Computed values

When B at the Σ13 (431)[-111] symmetric tilt grain boundary in bcc Mo (one segregated atom for every 1.01 nm² of boundary) is calculated with r2SCAN (remark: not checked against measurements), the ΔE_seg,FS from interstitial bulk Mo, minimum-energy site on either fracture surface, negative if bound is -2.28 eV.